Within r²SCAN+rVV10, the (010) surface of Sr2YGaTe5 in Cmc21 (ending in YTe over Te, from the bulk band edges) is found to have a valence band maximum below the vacuum level of 5.20 eV.

Within r²SCAN+U, the (010) surface of La3MoO7 in P212121 (ending in O over O (out of 3 O), half a plane of La2Mo2, 2 O (out of 3 O), La4O6, O, 3 O and La2Mo2, from the bulk band edges) is found to have a valence band maximum below the vacuum level of 4.36 eV.

The (211) surface of Mg4P6N12S in I-43m (ending in half a plane of N over N, from the bulk band edges) was studied in HSE06, where its valence band maximum below the vacuum level equals 7.17 eV.

Within HSE06, the InS4ScZn(0 1 1) surface in Imma, No. 74 (terminated by half a layer of In, with Zn beneath, from the bulk band edges) is found to have a valence band maximum below the vacuum level of 5.80 eV.

the GeMg6O8(1 0 0) surface in Fm-3m, No. 225 (O-terminated, with Mg4O2 beneath, from the bulk band edges) was studied in r2SCAN, where its valence band maximum below the vacuum level equals 5.99 eV.

The (110) surface of Cu2ZnSiSe2S2 in C2 (ending in half a plane of Se over Cu, from the bulk band edges) was studied in r2SCAN, where its valence band maximum below the vacuum level equals 5.59 eV.

the BeCN2(3 1 0) surface in I-42d, No. 122 (Be-terminated, with N beneath, from the bulk band edges) was studied in HSE06, where its valence band maximum below the vacuum level equals 7.84 eV.

the CuLi2O2(1 0 1) surface in Immm, No. 71 (Li-terminated, with O beneath, from the bulk band edges) was studied in HSE06, where its valence band maximum below the vacuum level equals 5.79 eV.

Within r2SCAN, the Li4O5U(0 0 1) surface in I4/m, No. 87 (Li4O5U-terminated, with Li4O5U beneath, from the bulk band edges) is found to have a valence band maximum below the vacuum level of 5.02 eV.

The (110) surface of Ba5Ru2O9(O2) in C2/c (ending in Ba (out of Ba3Ru2) over O, half a plane of O, 2 O, Ba2Ru2 (out of Ba3Ru2) and 2 O, from the bulk band edges) was studied in r2SCAN, where its valence band maximum below the vacuum level equals 3.37 eV.

the GeS3Si(0 1 0) surface in P2_1/c, No. 14 (S-terminated, with Ge beneath, from the bulk band edges) was studied in r²SCAN+rVV10, where its valence band maximum below the vacuum level equals 6.39 eV.

The (110) surface of TmNiBi in F-43m (ending in TmNiBi over TmNiBi, from the bulk band edges) was studied in r2SCAN (remark: 4f levels left out), where its valence band maximum below the vacuum level equals 3.65 eV.

the Fe4Ni3O24P6(0 0 1) surface in P-1, No. 2 (terminated by half a layer of O, with FeO beneath, from the bulk band edges) was studied in r²SCAN+U, where its valence band maximum below the vacuum level equals 7.54 eV.

the ordered Sr0.5Ca0.5TiO3(1 0 0) surface in Pmc2_1, No. 26 (O-terminated, with Ti beneath, from the bulk band edges) was studied in HSE06, where its valence band maximum below the vacuum level equals 7.40 eV.

the F6MnNi(01-12) surface in R-3, No. 148 (F-terminated, with 2 F beneath, from the bulk band edges) was studied in r²SCAN+U, where its valence band maximum below the vacuum level equals 9.59 eV.

the Ca10F2O24P3V3(0001) surface in P-6, No. 174 (terminated by half a layer of Ca, with 3 O beneath, from the bulk band edges) was studied in HSE06, where its valence band maximum below the vacuum level equals 7.06 eV.